1. gaseous WFCl⁻, quartet, anion of: chlorofluorotungsten: B2GP-PLYP-D3(BJ)//ωB97X-D3(BJ) (remark: the doublet is spin-contaminated, so the true gap may differ much; a ground state's spin is unsure) doublet–quartet electronic energy gap (ED − EQ) 0.45 eV
2. gaseous Zr(SH), name: (sulfanyl)zirconium: PBE0-D3(BJ)//ωB97X-D3(BJ) (remark: the doublet is spin-contaminated, so the true gap may differ much; a ground state's spin is unsure; the neutral has a lower form) doublet–quartet electronic energy gap (ED − EQ) 0.20 eV